Formula; Symmetry; System; Functional; Magnetization M [Bohr magnetons per atom]
C10H2CuF12O4; P-1; -; optB86b-vdW+U+SOC; 0.03
Mn3Pd5; P4/mmm; spins alternating (110) planes; PBEsol; 0.00
U2Rh2Sn; P4/mbm; -; PBEsol; 0.45
gamma′-TiCo3; -; -3% biaxial strain in the (110) plane; LDA+SOC; 0.03